{"compound": "Ge2Si5Sn", "space_group": "Pmm2", "system": "(100) biaxial strain, ε = -2.4%", "method": "GFN1-xTB (tight binding)", "strain energy [meV per atom]": 11.52, "mean in-plane normal stress in the tension-positive convention [GPa]": -3.007}
{"compound": "As3Ga2In2N", "space_group": "P3m1", "method": "DFT (PBEsol)", "remark": "doubtful: the cell is unstable against strain in DFT", "elastic modulus C11 [GPa]": 38.23, "elastic modulus C12 [GPa]": 103.3, "elastic modulus C13 [GPa]": 44.06, "elastic modulus C33 [GPa]": 143.8, "elastic modulus C44 [GPa]": 25.98}
{"compound": "PbV2", "space_group": "I4/mmm", "system": "with the lattice vectors of Ta2Pb", "method": "DFT-LDA", "remark": "without LO-TO splitting", "highest-frequency Γ mode without LO–TO splitting [cm-1]": 190}
{"compound": "As3Ga4InP2", "space_group": "R3m", "system": "P = 2 GPa", "method": "DFT (PBEsol)", "atomic volume [Å3/atom]": 22.1}